When ordered Hf0.5Zr0.5CO4 in I-4m2, No. 119 (P = 3 GPa) is calculated with HSE06@PBE, the calculated band gap is 6.55 eV. We ran DFT-LDA on ordered PdTeSe0.5S0.5 in P3m1, No. 156 (P3m1 chemical order, 50% hetero-pairs) and found that its electronic DOS in a window of about ±0.4 eV centered on the Fermi energy is 0.404 states/eV per atom. We ran DFT (PBE) on Li2PdH4 in I4/mmm, No. 139 (under biaxial strain of +3% in the (001) plane) and found that its ε_zz (z normal to the (001) plane) is -0.511 %. We ran PET-OMat-S (machine-learned potential) on ordered Sn0.125Si0.875 in P-43m, No. 215 and found that its cell volume per atom is 22.0 Å³ per atom. When Cu2MnN2 in P-3m1, No. 164 is calculated with r2SCAN meta-GGA, the net magnetization is 0.57 μB per atom. We ran HSE06@PBE on Al2Se3 in P-3m1 (+2.4% uniaxial strain along [1-100], other dimensions held) and found that its calculated band gap is 0.87 eV. In the lab, unstrained Al2Se3 (defect wurtzite, P63mc) shows a band gap of 3.1 eV (300 K). When a 2D form of ScSbSeTe2 (-1.2% equibiaxial in-plane strain) is calculated with PET-OMAD-S (machine-learned potential), the E(ε) − E(0) is 1.779 meV/atom and the average in-plane stress (tensile positive) is -0.847 N/m. We ran RPBE on ordered BaZr0.5Ti0.5O3 in P4/mmm, No. 123 and found that its cell volume per atom is 14.4 Å³ per atom.